Simulation summary

Q: What does r2SCAN+U give for BFN (Ba2FeNbO6) (space group P-3m1)?
A: The average Ba Bader charge is 1.60 e, the average Fe Bader charge is 1.91 e, the average Nb Bader charge is 2.81 e and the average O Bader charge is -1.32 e.

Task: estimate the r2SCAN meta-GGA result for Ti4NbAl3 (space group P4/mmm).
Answer: average Ti Bader charge 0.83 e, average Nb Bader charge -0.82 e and average Al Bader charge -0.84 e